Within r2SCAN, Mo3N3H [P321, #150] is found to have a density of 8.14 g cm⁻³, a crystal binding energy relative to isolated atoms of 5.19 eV atom⁻¹ and a DOS(E_F) of 0.39 per eV per atom.

Within r2SCAN, Co5Ir2 [C2/m] is found to have a density of 13.25 g cm⁻³, an energy relative to the most stable decomposition products of 36 meV atom⁻¹, a crystal binding energy relative to isolated atoms of 5.38 eV atom⁻¹ and a DOS(E_F) of 0.76 per eV per atom.

W7TiSe8S8 [P3m1, #156] was studied in r2SCAN+D4, where its density equals 7.86 g cm⁻³, its energy relative to the most stable decomposition products equals 61 meV atom⁻¹ and its DOS(E_F) equals 0.18 per eV per atom.

Within r2SCAN, TaSbO5 [P2_1/c, #14] is found to have a density of 7.72 g cm⁻³, an energy relative to the most stable decomposition products of 16 meV atom⁻¹ and a crystal binding energy relative to isolated atoms of 5.78 eV atom⁻¹.

Li4Ba6Mg2NF17 [Cmmm] was studied in r2SCAN, where its density equals 5.17 g cm⁻³, its energy relative to the most stable decomposition products equals 35 meV atom⁻¹ and its crystal binding energy relative to isolated atoms equals 4.99 eV atom⁻¹.

Within r2SCAN+rVV10, In4ZnCdLi4Se4S6 [P2_1/m, #11] is found to have a density of 4.09 g cm⁻³, an energy relative to the most stable decomposition products of 32 meV atom⁻¹ and a crystal binding energy relative to isolated atoms of 3.48 eV atom⁻¹.

Within r2SCAN+U, dicobalt trioxide [C2/m, #12] is found to have a density of 5.66 g cm⁻³ and an energy relative to the most stable decomposition products of 115 meV atom⁻¹. Experimentally, Co2O3 (phase not stated) has a density of 5.18 g/cm³ (given as specific gravity).

V2Hf2O9 [Cmce, #64] was studied in r2SCAN, where its density equals 5.35 g cm⁻³, its energy relative to the most stable decomposition products equals 19 meV atom⁻¹ and its crystal binding energy relative to isolated atoms equals 6.77 eV atom⁻¹.

Bi4PtRh3BaK [P-1, #2] was studied in r2SCAN+rVV10, where its density equals 10.22 g cm⁻³, its energy relative to the most stable decomposition products equals 62 meV atom⁻¹, its crystal binding energy relative to isolated atoms equals 4.08 eV atom⁻¹ and its DOS(E_F) equals 0.55 per eV per atom.

Within r2SCAN, ruthenia [Pbcn, #60] is found to have a density of 7.12 g cm⁻³, an energy relative to the most stable decomposition products of 49 meV atom⁻¹, a crystal binding energy relative to isolated atoms of 5.14 eV atom⁻¹ and a DOS(E_F) of 0.21 per eV per atom. In experiments on RuO2 (P42/mnm), the density is 7.2 g/cm³ (293 K) and the cohesive energy is 5.02 eV per atom (heats of formation).

Within r2SCAN, SrBa2TeO6 [R-3, #148] is found to have a density of 6.12 g cm⁻³, an energy relative to the most stable decomposition products of -45 meV atom⁻¹ and a crystal binding energy relative to isolated atoms of 5.08 eV atom⁻¹.

Nb3Sb [Pm-3n, #223] was studied in r2SCAN, where its density equals 9.02 g cm⁻³, its energy relative to the most stable decomposition products equals -139 meV atom⁻¹, its crystal binding energy relative to isolated atoms equals 5.80 eV atom⁻¹ and its DOS(E_F) equals 0.32 per eV per atom. Experimentally, it has a density of 8.83 g/cm³ (β-W).